| Compound | System | Functional | Remark | Result |
|---|---|---|---|---|
| Si(100)(2×1)-H, one H atop each dimer atom | etch step (*Si)2(*SiH)SiF + HF(g) + NH3(g) → (*Si)(*SiH)SiF2 + *SiH + NH3(g) (HF breaking the Si-Si back bond, with NH3 as the proton's relay), 1.18 nm² cell | RPBE//r2SCAN+rVV10 | r2SCAN+rVV10 missed its lab check on barriers | activation energy from the adsorbed state 0.93 eV; transition state energy with respect to the separated reactants 0.78 eV; activation energy of the reverse reaction, measured from the adsorbed products 0.91 eV |
| α-cristobalite SiO2(101) with 4.9 single silanols per nm² | reaction O-H* + MoOCl4 → O-MoCl4(OH)*, 1.63 nm² cell | optB88-vdW//r2SCAN+rVV10 | r2SCAN+rVV10 missed its lab check on barriers; a higher saddle may lie on the way | activation barrier from the adsorbed state 0.63 eV; ETS relative to the separated reactants -0.35 eV |